Simulation summary

double perovskite Ba$_2$InTaO$_6$, temperature: 300; Boltzmann equation in the hybrid HSE06; mean lattice thermal conductivity in HSE06 at 300 K: 5.8 W/(m K); lattice thermal conductivity in its worst direction at 300 K by the Boltzmann equation in HSE06: 5.80 W/(m K); ratio of the best direction's lattice thermal conductivity to the worst's at 300 K by the Boltzmann equation in HSE06: 1.00; mean width of the phonons, as a share of their frequency, at 300 K by the Boltzmann equation in HSE06: 2.19 %; share of the lattice thermal conductivity that is tunnelling between modes at 300 K by the Boltzmann equation in HSE06: 6.53 %
Li2MgB4 [R-3m], spin-orbit: if heavy; r2SCAN with the coupling to phonons; Sommerfeld coefficient γ in r2SCAN, with any correction for spin-orbit coupling: 5.34 mJ/(mol K²)
Ga$_2$SbP [I$\bar{4}$2d]; HSE; formation energy: -0.35 eV per atom
Re$_3$CoOs [Pmma]; r²SCAN; volume: 13.8 Å³ per atom
BeSiO3 [Aem2]; r²SCAN; volume: 10.5 Å³ per atom
Y$_3$BiN$_2$ [P6$_3$/mmc]; r²SCAN; formation energy: -1.50 eV per atom
CrZrV$_2$O$_6$ [Ibca]; r²SCAN; free path beyond which half of the heat is carried at 300 K by the Boltzmann equation in r2SCAN: 64.4 nm; share of the heat-carrying phonons' scattering that is by four-phonon collisions at 300 K by the Boltzmann equation in r2SCAN: 2.8 %; ratio of the lattice thermal conductivity to the linear expansion at 300 K in r2SCAN: 0.90 MW/m
Ti7Pd9Sb9 [P-4n2]; r²SCAN; volume: 21.0 Å³ per atom
delta′-LiAl3 [Pm-3m], (221) surface; r²SCAN; work function: 3.99 eV
Mn$_3$Al$_5$ [I4/mmm]; phonons alone in PBEsol, with the spins held in order, at 300 K; phonon-limited resistivity at 300 K: 22.12 μΩ cm; phonon-limited mean free path of electrons at 300 K: 12.9 nm
RaNiO$_3$ [P6$_3$/mmc]; r²SCAN; formation energy: -1.90 eV per atom
MgTi(PO4)2 [C2/m], temperature: 300, grain: 20; Boltzmann equation in PET-MAD, on a structure that the potential relaxed and DFT didn't; mean lattice thermal conductivity at 300 K by the Boltzmann equation in a learned potential: 3.95 W/(m K); lattice thermal conductivity in its best direction at 300 K by the Boltzmann equation in a learned potential: 4.88 W/(m K); lattice thermal conductivity in its worst direction at 300 K by the Boltzmann equation in a learned potential: 2.19 W/(m K); ratio of the best direction's lattice thermal conductivity to the worst's at 300 K by the Boltzmann equation in a learned potential: 2.23; mean lattice thermal conductivity with one isotope of each element at 300 K by the Boltzmann equation in a learned potential: 3.97 W/(m K); mean width of the phonons, as a share of their frequency, at 300 K by the Boltzmann equation in a learned potential: 3.99 %